DFT results

According to r²SCAN, Al3PAs2 (Imm2) has a lowest zone-centre optic mode frequency (negative when imaginary) of 104.2 cm⁻¹, an average lattice thermal conductivity at 300 K of 56.00 W/(m K) and an isotropic average of the lattice thermal conductivity tensor at 300 K in the absence of isotopic disorder of 56.00 W/(m K).

According to HSE, NbMnRu2 intermetallic (P4/mmm) has an electronic DOS in a window of about ±0.2 eV centered on the Fermi energy of 0.375 states/eV per atom, a spin polarization near EF of 58.73 % and a maximum spin magnetic moment on a single atom of 4.130 Bohr magnetons.

According to MACE-MPA-0 (machine-learned potential), the ruthenium nickel silicide RuNi3Si8 (Pm-3m) (+1.6% biaxial strain parallel to (001)) has an average volume per atom of 14.0 Å³/atom.

At the HSE level, the titanium boride Ti3B2 (P4/mbm) (with the lattice vectors of V3B2) shows an electronic DOS in a window of about ±0.2 eV centered on the Fermi energy of 0.676 states/eV per atom.

At the GGA-PBEsol level, the barium iron rhodium phosphide BaFeRhP2 (I-4m2) shows a lowest zone-centre optic mode frequency (negative when imaginary) of 90.00 cm⁻¹.

According to HSE, the copper zirconium arsenide Cu2ZrAs2 (P-3m1) has an electronic DOS in a window of about ±0.2 eV centered on the Fermi energy of 0.110 states/eV per atom, an isotropic shear modulus μ (Hill approximation) of 49.54 GPa, a Young's modulus E in the Hill approximation of 129.7 GPa, a C11 of 200.7 GPa, a C12 of 74.10 GPa and a C13 of 71.75 GPa.

At the PET-MAD-S 1.6+D3(BJ) (machine-learned potential) level, CaZnP (C2/m) shows an isotropic shear modulus μ (Hill approximation) of 30.27 GPa, a Young's modulus E in the Hill approximation of 77.95 GPa, a Voigt-Reuss-Hill Poisson ratio ν_VRH of 0.288, a polycrystalline P-wave velocity of 5.269 km/s, a S-wave velocity of the polycrystalline material of 2.877 km/s and a ΘD (elastic) of 348.2 K.

At the MS2 level, Ca4Au intermetallic (Pm-3m) (with the lattice vectors of Ca4Ni) shows an electronic DOS in a window of about ±0.2 eV centered on the Fermi energy of 0.919 states/eV per atom.

At the revM11 level, the cobalt platinum fluoride CoPtF6 (R-3) shows a magnetic moment of 0.38 Bohr magnetons per atom.

According to GGA-PBEsol, InAl2P2As (P3m1) (+4.5% biaxial strain parallel to (10-10)) has a calculated Eg (direct) of 0.270 eV.

According to r²SCAN, the hafnium zirconium carbide Hf2ZrC (C2/m) has a mean interatomic distance between hafnium and its 2 nearest neighbouring atoms of 2.256 Å.

At the r2SCAN-L level, the manganese iridium cobalt germanide MnIrCoGe (F-43m) (pressurized to 12 GPa) shows a magnetic moment of 1.25 Bohr magnetons per atom.

At the HSEsol level, AlPdNiIn (F-43m) shows a calculated electronic band gap of 0.00 eV.

According to PET-MAD-S 1.6 (machine-learned potential), Sr2SnSiGe (Pm) (remark: without LO-TO splitting) has a highest phonon wavenumber at q = 0 (without LO–TO splitting) of 352 cm⁻¹.

According to HSE, YSeO3F (P21/m) (under uniaxial strain of -1.5% in the [100] direction) has a calculated Eg (direct) of 5.645 eV.

At the GGA-PBEsol level, the sodium silver fluoride Na2AgF3 (Immm) shows a lowest zone-centre optic mode frequency (negative when imaginary) of 75.97 cm⁻¹, an ε∞ (isotropic average) of 2.634 and a long-wavelength refractive index n∞ averaged over polarisation directions of 1.623.